Simulation summary

unsupported (101) nanosheet comprising 6 cationic layers of t-HfO2 (P42/nmc), Gd in the cation layer nearest the surface, 2 Gd-for-Hf substitution and 1 missing O per 45 Å² cell, nothing adsorbed, axes of the 3.6 × 3.6 × 5.2 Å cell by LDA on r²SCAN+rVV10 geometries (remark: not checked against measurements; the doped film is only metastable) -> solution energy relative to bixbyite Gd2O3 and monoclinic HfO2 -0.960 eV per Gd, change in E_vac(dopant side) − E_vac(far side) due to doping -0.18 eV